DFT results

PW91 predicts that Be4CuZn (F-43m, cubic) has an average volume per atom of 9.5 Å³/atom.